Crystal & System & Functional & Remark & Q_Bader(B), q = +4 [e] \\
\hline
MgO (magnesium oxide) & B_O & r²SCAN & may be far off, from a poor partition & 2.34 \\